Computed values

With PBEsol, we obtain for the (113) surface of Ba5Ge3 in P4/ncc (remark: perhaps lowered by a distortion) a surface energy σ of 0.52 J/m^2.